Simulation summary

The reaction NH3(g) + H* → NH2* + H2(g) (exchange with a surface group; the two bonds swap partners) at a surface Si atom on hydrogen-terminated 4H-SiC(11$\bar{2}$0) surface (lateral cell size 1.07 nm²) was studied in r2SCAN+rVV10 (remark: charges from the smooth valence density), where its Bader charge Q$_{B}$ (reacting Si, TS) equals 2.80 e and its Bader charge Q$_{B}$ (reacting N, TS) equals -1.49 e.